Calculated properties

r2SCAN run on ordered Sc0.5In0.25Ga0.25N [Imm2, #44] finished: energy relative to the Amm2 order = -12.76 meV/atom
PET-OMAD-S (machine-learned potential) run on ordered Ge0.25Sn0.75Te0.25Se0.75 [Imma, #74], ordering with Imma symmetry, 50% of pairs unlike (remark: doubtful: the cells may differ in a second way, such as a distortion that only some of them made, so their differences needn't come from the stated change) finished: energy relative to the Amm2 order = 17.24 meV/atom
PET-OMat-S (machine-learned potential) run on NiCoFe2B4 [Pm, #6], ordered, space group Pm finished: energy relative to the Amm2 order = -3.147 meV/atom
LDA run on Cd2Hg2SeTe3 [P1] (remark: doubtful: it includes the strain energy of another functional's geometry) finished: energy relative to the Amm2 order = 2.656 meV/atom